DFT results

Crystal; System; Theory; Remark; C_Q(¹¹⁵In) [MHz]; Electric field gradient asymmetry parameter
amorphous InGaZnO4; "In atom (bonded to 6 O; 2.93 Å from the defect) at an O vacancy holding one H (charge -1; as H on metal; the missing O was bonded to 1 In and 2 Ga; nearest metals Ga at 1.5 Å, Zn at 1.6 Å, Zn at 2.3 Å, Ga at 2.5 Å and Ga at 3.0 Å)"; r2SCAN; "such values missed their lab check, which had only other elements; a learned potential made the glass; metals trap two of the electrons, and in HSE06 such forms are almost never as stable as charge +1; the sign means little, as η is near 1"; 150; 0.92